## MnAg2Au2 (C2/m, No. 12)
DFT (r2SCAN) results
bulk modulus: 119 GPa

## VCrCo2Si2 (Pmn21)
DFT (r2SCAN) results
energy of formation: -0.45 eV per atom